DFT results

When Li2Ba2ZrS5 (space group C2/m) (+1% biaxial strain in the (001) plane) is calculated with r2SCAN+D3(BJ), the min. optical phonon freq. at Γ (imag. as negative) is 29.22 cm-1, the ⟨ε∞⟩ is 5.434 and the long-wavelength index of refraction (isotropic average) is 2.331. When Pt3Se4Te2 (space group P3m1, no. 156) (-0.8% uniaxial strain along [11-20]) is calculated with rVV10, the min. optical phonon freq. at Γ (imag. as negative) is 28.47 cm-1. When Zn7Se6Te (space group Imm2, no. 44) is calculated with DFT-HSE06, the ΔEf is -0.83 eV atom⁻¹. We ran PET-OMAD-S (machine-learned potential) on ordered Ba0.75Sr0.25Si2 (space group R32, no. 155) and found that its Hill shear modulus is 32.77 GPa, its VRH-averaged elastic modulus E is 81.56 GPa, its maximum phonon frequency at Γ (simulation cell) is 379.2 cm-1, its mixing energy relative to BaSi2 and SrSi2 in the P4332 structure is -0.281 meV atom⁻¹, its Voigt-Reuss-Hill Poisson ratio ν_VRH is 0.244 and its longitudinal acoustic velocity (polycrystalline average) is 4.845 km/s. When BiY2SbS6 (space group Pm, no. 6) is calculated with GLLB-SC, the theoretical smallest direct gap is 1.777 eV. When AuCs4HCl2 (space group P2/m, no. 10) (+0.5% uniaxial strain along [010]) is calculated with DFT-HSE06, the theoretical smallest direct gap is 3.342 eV, the strain energy per atom is 0.040 meV atom⁻¹ and the uniaxial tensile stress (negative in compression) is 0.058 GPa. When ordered Mg0.25Zn0.75Se0.75Te0.25 (space group Pmm2, no. 25) (on the lattice of CdZn3Se3Te) is calculated with PET-OMAD-S (machine-learned potential), the min. optical phonon freq. at Γ (imag. as negative) is 46.16 cm-1. We ran DFT-PBEsol on Ni2TiP2 (space group I4/mmm, no. 139) (on the lattice of ScNi2P2) and found that its ρ0 × λ (∥ c) is 27.00 10⁻¹⁶ Ω m².